Simulation summary

Task: estimate the r2SCAN result for Ru₃IrZnGa₃ (R-3m, No. 166).
Answer: magnetization M 0.15 μ_B/atom

Task: estimate the r2SCAN+U result for Na₂Mn₂Si₂O₇ (P2₁/c, No. 14).
Answer: magnetization M 0.00 μ_B/atom

Q: What does r2SCAN give for Pa₂ZrN₃ (Immm, No. 71)?
A: The magnetization M is 0.00 μ_B/atom.

Task: estimate the r2SCAN+rVV10 result for zinc-blende BeSe (F-43m).
Answer: magnetization M 0.00 μ_B/atom

Task: estimate the r2SCAN result for OsAsP (P2₁/c, No. 14).
Answer: magnetization M 0.00 μ_B/atom

Task: estimate the r2SCAN result for CuMg13HfTaMo4N20 (P21).
Answer: magnetization M 0.00 μ_B/atom

Task: estimate the r2SCAN result for HfTi₅C₄ (C2/m, No. 12).
Answer: magnetization M 0.00 μ_B/atom

Task: estimate the r2SCAN result for Al₃BC (R3m, No. 160).
Answer: magnetization M 0.00 μ_B/atom

Task: estimate the HSE06 result for Cu₂MgSiSe₃S (Cm, No. 8).
Answer: magnetization M 0.00 μ_B/atom

Task: estimate the r2SCAN result for TcCoB (Pnma) (remark: the magnetic order is undecided).
Answer: magnetization M 0.24 μ_B/atom

Q: What does r2SCAN give for Y₂WC₂Se₂ (I4/mmm, No. 139)?
A: The magnetization M is 0.00 μ_B/atom.

Task: estimate the HSE06 result for CsIr(SO₄)₂ (R-3, No. 148).
Answer: magnetization M 0.00 μ_B/atom